We ran r²SCAN on an O atom (bonded to 2 Ga and 1 Zn; 2.86 Å from the defect) at an O vacancy (charge +2; the missing O was bonded to 2 Ga and 2 Zn; nearest metals Ga at 2.0 Å, Zn at 2.4 Å, Ga at 2.8 Å, Zn at 2.9 Å and Zn at 3.3 Å) in amorphous In-Ga-Zn oxide (In:Ga:Zn = 1:4:1) (remark: such values missed their lab check; a learned potential made the glass) and found that its electric quadrupole coupling constant C_Q of the O-17 nucleus is 6.09 MHz and its quadrupolar asymmetry is 0.66.
We ran r2SCAN on r2SCAN+rVV10 geometries on a C atom (bonded to 2 H, N and C; C-N 1.47 Å, C-C 1.52 Å; one of 3 alike) of intact adsorbed Zr(NEtMe)4 on adsorbate-free Ir(111) (coverage 0.63 per nm²) and found that its atoms-in-molecules (AIM) charge on C in the ground state is 0.32 e, its final-state Bader charge of C, including the core-hole charge is -0.76 e, its adsorbate Bader electron gain in the core-hole state (overstates charge transfer) is 0.52 and its range (max − min) of C 1s shifts over like atoms in the initial-state approximation is 0.16 eV.
We ran binary-encounter-Bethe (BEB) theory on G0W0 levels//ωB97X-D3(BJ) on gaseous WCl5(thf) (name: pentachloro(tetrahydrofuran)tungsten) (remark: not checked against measurements) and found that its total ionization cross section at an incident electron energy of 10 eV is 0.163 Å², its total ionization cross section at an incident electron energy of 12 eV is 1.23 Å², its total ionization cross section at an incident electron energy of 15 eV is 5.49 Å², its total ionization cross section at an incident electron energy of 20 eV is 13.7 Å², its total ionization cross section at an incident electron energy of 30 eV is 24.9 Å² and its total ionization cross section at an incident electron energy of 50 eV is 33.7 Å².
When an F atom (bonded to 2 Hf of the surface) of reacted XeF2 (split into Xe (with no bond to the surface) and 2 × F (on Hf)) on hydroxyl-covered m-HfO₂(1̄11) with terminal OH at 2.3/nm², bridging OH at 2.3/nm² and H₂O at 2.3/nm² (coverage 0.76 per nm²) is calculated with PBEsol ΔSCF on r2SCAN+rVV10 geometries (remark: not checked against measurements; other products may be lower), the F 1s binding energy shift relative to F bonded to Xe in gas-phase XeF₂ is -1.91 eV.
When the Cl-O pair (Cl on Ni's site and O off-centre on a vacant Ni site) in NiAl in Pm-3m (CsCl type structure, 108-site supercell) is calculated with r²SCAN (remark: the two sharing one site, which wasn't tried, may be lower), the Cl–O distance in the lowest-energy configuration found is 3.03 Å.
When a silicon dangling bond back-bonded to three oxygen atoms near the interface of SiO₂ with Si₀.₅Ge₀.₅(001) coherently strained to Si (3.6 Å into the amorphous SiO2 from interface 2, total charge 0, reaction: Si-Cl + H2O → Si-OH + HCl) is calculated with r2SCAN+rVV10 + transition-state theory with a kT/h prefactor (remark: one path at one site in one model; not checked against measurements), the log10 k_−1 (k_−1 in s⁻¹, reverse step, ZPE-corrected) at 125 °C is -4.9 and the log10 k_−1 (k_−1 in s⁻¹, reverse step, ZPE-corrected) at 400 °C is 2.6.
When an In atom (with a share of the trapped electrons; neighbours O at 2.13, 2.15 and 2.16 Å; nearest metal Ga at 2.64 Å; 1.73 Å from the defect) at an O vacancy with one H 2.3 Å away (charge -1; as H on metal; the missing O was bonded to 1 In and 2 Ga; the metals nearest to the vacant site are Ga at 1.7 Å, In at 1.7 Å, Ga at 2.2 Å, Zn at 3.2 Å and In at 3.2 Å) in amorphous InGaZnO_x (In/Ga/Zn molar ratio 2/1/1) is calculated with HSE06 ΔSCF on r2SCAN geometries (remark: not checked against measurements; a learned potential made the glass; it may ionize in a larger cell; metals trap two of the electrons, and in HSE06 such forms are almost never as stable as charge +1; without the cell's charged background, about 0.2 eV higher per unit of positive charge), the In 3d core-level shift (CLS) from the mean In binding energy in the pristine film is -0.50 eV.
We ran r²SCAN on a complex of a Te monovacancy and P substituting for Te in cubic CdTe (charge +1, Cs symmetry, local vibrational mode: the 3rd highest of 4 found about its light atoms, mainly a stretch of Cd-P) and found that its ω_harm is 279 cm-1 and its harmonic frequency calculated in the 64-atom host supercell with one k-point is 278 cm-1.
We ran GGA-PBEsol on MoSi₂ (C11b), (103)[010] symmetric tilt GB, Mn on Si site (one solute atom per 0.99 nm²) (remark: not checked against measurements) and found that its Rice-Wang change in work of separation per solute atom, solute at its most stable site on either fracture surface (negative if embrittling) is 0.73 eV.
When an O atom (bonded to 3 Ga at 1.82 to 1.92 Å) in a-InGaO (In:Ga = 1:2) (defect-free, quenched sample 5) is calculated with r²SCAN (remark: such values missed their lab check; a learned potential made the glass), the electric quadrupole coupling constant C_Q of the O-17 nucleus is 5.07 MHz and the quadrupolar asymmetry is 0.43.
When the transition state of the gas-phase ligand exchange Si(CH3)3(N(CH3)2) + GeH4 → SiH(CH3)2(N(CH3)2) + GeH3CH3 (singlet path) is calculated with ωB97X-D3(BJ), the interatomic distance R(Si-C) of the cleaving bond is 2.41 Å, the Mayer bond order of the scissile silicon–carbon bond is 0.41, the interatomic distance R(Ge-H) of the cleaving bond is 1.68 Å, the Mayer bond order of the scissile germanium–hydrogen bond is 0.44, the Si-H distance (forming bond) is 1.64 Å and the Mayer bond order of the forming Si-H bond is 0.46.
We ran harmonic transition-state theory on RPBE//rev-vdW-DF2 on the reaction Ru(dmbd)(CO)3* → Ru(CH3C(CH)C(CH2)CH3)(CO)3* + H* on Ru(10-15) precovered with 11.8 H per nm² (1.69 nm² cell, dmbd: 2,3-dimethylbutadiene) (remark: may be too fast, as any rise to the separated fragments isn't counted) and found that its log10 of the reactive sticking probability at 300 °C, assuming no blocking by the layer is -20.1.
We ran optB86b-vdW on r2SCAN geometries on Ge in an interstitial position in MoC in P6̄m2, hexagonal (remark: not checked against measurements; it pushes an atom of C off its site) and found that its Ge defect formation energy (reference: elemental bulk Ge) is 6.96 eV.
We ran GGA-PBEsol on Al₂Pt in Fm3̄m, cubic (fluorite-type structure, under a constant hydrostatic tension of 2 GPa) and found that its lattice parameter a is 5.926 Å. Experimentally, Al2Pt (cF12, Fm-3m) at ambient pressure has a = 5.92 Å.
We ran harmonic transition-state theory on rev-vdW-DF2 on Si₃H₈* dissociation to SiH₃SiHSiH₃* + H* on the (110) face of Si-terminated Mo₃Si carrying 3.7 PF₃ per nm² (1.35 nm² cell) (remark: this method missed its lab check on clean surfaces' barriers; the barrier may be too high, as the path starts above the reactants' lowest state; the layer rearranges into a higher form than its reference, and a lower one may exist) and found that its log10 of the reactive sticking probability at 300 °C, assuming no blocking by the layer is -1.6.
When a complex of H in an interstitial position and Zn substituting for Al in wurtzite AlN (charge +1, spin 1/2, about Cs symmetry, nucleus: Al with 4 N at 1.86 to 1.94 Å, 1.94 Å from the atom with the most spin) is calculated with DD-PBE0 on HSE06 geometries (remark: the isotropic part lacks core polarization), the ²⁷Al isotropic hyperfine coupling constant is -20.7 MHz and the ²⁷Al anisotropic hyperfine constant b (A∥ = a + 2b) is 1.21 MHz.